DFT results

Calculations on Pb3S2Se (Immm) (+0.75% uniaxial strain along [100]) with GGA-PBEsol yield a lattice constant a of 4.250 angstrom, a lattice parameter b of 5.976 angstrom, a cell length c of 12.61 angstrom, a ρ of 7.933 g/cm3, an average nearest-neighbor distance of 2.959 angstrom and a d_min(Pb–first shell) of 2.949 angstrom.